formula & space group & case & experiment & theory & remark & result \\
\hline
Sr2TeS & R-3m & - & - & r2SCAN & - & magnetic moment per atom 0.00 μ_B/atom \\
HgGe$_{2}$O$_{5}$ & P$\bar{1}$, no. 2 & - & - & DD-RSH-CAM with spin-orbit coupling & - & computed band gap 3.80 eV \\
PdPtTe$_{3}$ & R$\bar{3}$m, no. 166 & - & - & r2SCAN+rVV10 & - & modulus of rigidity 34 GPa; elastic modulus (E) 87 GPa \\
calcite-type GaBO$_{3}$ & - & - & - & PBEsol & - & enthalpy of formation -2.20 eV atom⁻¹ \\
HgBeSe$_{2}$ & I$\bar{4}$2d, no. 122 & - & - & DD-RSH-CAM with spin-orbit coupling & - & computed E$_{g}$^dir − E$_{g}$ (DD-RSH-CAM) 0.00 eV \\
orthorhombic Al$_{2}$Mo$_{3}$O$_{12}$ & - & neutral $\mathrm{V_{Mo}}$ defect & - & r2SCAN+U & - & vacancy-induced change in total magnetic moment 0.00 Bohr magnetons \\
K$_{4}$CaI$_{6}$ & R$\bar{3}$c, no. 167 & - & - & HSE06 & - & computed smallest direct band-gap energy E$_{g}$,dir 4.89 eV \\
Ag$_{2}$In$_{2}$SeS$_{3}$ & C2, no. 5 & neutral $\mathrm{V_{In}}$ defect, In-rich growth conditions & - & r2SCAN & - & E$_{form}$ 4.36 eV \\
BaIn$_{2}$ & Imma, no. 74 & - & - & r2SCAN+rVV10 & - & magnetic moment per atom 0.00 μ_B/atom \\
MnNi$_{4}$Ga$_{3}$ & R$\bar{3}$m, no. 166 & - & - & r2SCAN & - & max. atomic moment 3.70 Bohr magnetons; magnetic polarization J 0.56 T; magnitude of the spin polarisation of the Fermi-level density of states 25 %; energy advantage of parallel spin alignment over the best alternative arrangement 12 meV per magnetic atom \\
YRu$_{2}$Ge$_{2}$ & I4/mmm, no. 139 & - & - & r2SCAN & - & computed band gap 0.00 eV \\
TaTe$_{3}$ & Cmcm, no. 63 & - & - & rev-vdW-DF2 & - & enthalpy of formation -0.28 eV atom⁻¹ \\
Hf$_{20}$VAg$_{3}$Sn$_{12}$ & P$\bar{3}$1m, no. 162 & - & - & r2SCAN & - & enthalpy of formation -0.34 eV atom⁻¹ \\
Li$_{2}$BaMnV$_{2}$O$_{8}$ & P$\bar{3}$, no. 147 & neutral $\mathrm{Vac_{V}}$ defect, V-rich growth conditions & - & r2SCAN+U & - & E$_{form}$ 10.09 eV \\
PdBe8Sn3Si4As16 & I-4 & - & - & r2SCAN & - & magnetic moment per atom 0.00 μ_B/atom \\
Sr$_{2}$LaTa$_{3}$O$_{11}$ & Immm, no. 71 & - & - & HSE06 & - & computed band gap 4.56 eV \\
Cu$_{2}$S & P4$_{3}$2$_{1}$2, no. 96 & - & - & r2SCAN & - & bulk modulus K 103 GPa \\
maricite-type NaFePO$_{4}$ & - & - & - & r2SCAN+rVV10 & - & modulus of rigidity 48 GPa; elastic modulus (E) 125 GPa \\
InPF6 & R-3m & gap: HSE06 & - & the Bethe-Salpeter equation (on r2SCAN's bands, from HSE06's gap) & - & optical gap (first bright exciton, based on the HSE06 fundamental gap) 4.48 eV \\
Na$_{2}$BrCl & P4/mmm, no. 123 & - & - & r2SCAN & - & volume per atom 24.3 A^3/atom \\
BaIn$_{2}$Te$_{4}$ & Cccm, no. 66 & - & - & r2SCAN, harmonic & - & min ω$_{opt}$(Γ) (r2SCAN, < 0 if imaginary) 30 cm-1; largest vibrational wavenumber at the Brillouin-zone centre (r2SCAN, LO shift omitted) 193 cm-1; r2SCAN frequency of the softest cell-doubling mode (imaginary shown as negative) 18 cm-1; frequency of the most unstable phonon mode from r2SCAN (negative, or 0 if all modes are stable) 0 cm-1; max. phonon freq. (r2SCAN) 193 cm-1; mean vibrational frequency from the r²SCAN functional 95 cm-1 \\
NaSCN & Pnma, no. 62 & - & - & r2SCAN & - & modulus of rigidity 8 GPa; elastic modulus (E) 21 GPa \\
NiCu15 & P-6m2 & interstitial Al & - & r2SCAN & with one Cu atom pushed out of its site, with the framework broken & binding energy for single-Al insertion -2.31 eV \\
Cu2CdSnSe2S2 & C2 & interstitial Si & - & r2SCAN, against HSE06's band edges & - & defect donor level below the conduction band edge 0.56 eV; deepest defect level measured from the nearest band edge 0.30 eV \\
Fe$_{2}$Ir$_{3}$ & R$\bar{3}$m, no. 166 & neutral $\mathrm{V_{Fe}}$ defect & - & r2SCAN & - & vacancy-induced change in total magnetic moment 2.58 Bohr magnetons \\
kesterite ZnCu$_{2}$GeS$_{4}$ & I-4 & - & band gap = 1.85 eV (kesterite, direct) & HSE06 & - & computed smallest direct band-gap energy E$_{g}$,dir 1.95 eV \\
Hf$_{3}$Al$_{3}$C$_{5}$(0001) & P6$_{3}$/mmc, no. 194 & - & - & learned potential, on a structure that it relaxed and DFT didn't & - & adsorption energy of CO predicted by a machine-learned interatomic potential on its own optimized structure, with no DFT optimization -1.71 eV \\
CaNb$_{2}$O$_{4}$ & Pbcm, no. 57 & - & - & r2SCAN+rVV10 & - & theoretical density 5.52 g/cm³; energy relative to the most stable decomposition products -78 meV/atom; cohesive energy 6.86 eV atom⁻¹ \\
BiTeSe & C2/m & (20-1) surface & - & r2SCAN+rVV10 & - & specific surface energy 0.21 J/m2 \\
KHC$_{5}$O$_{4}$S$_{2}$ & P2$_{1}$/c, no. 14 & - & - & r2SCAN & - & bulk modulus K 13 GPa \\
BaPd3Sn2 & P6mm & - & - & r2SCAN & - & bulk modulus K 85 GPa \\
stannite CuZn$_{2}$InSe$_{4}$ & - & face: (0 0 1) & - & r2SCAN+rVV10 & - & surface energy γ of the (001) face with its energetically favored termination 0.64 J/m2 \\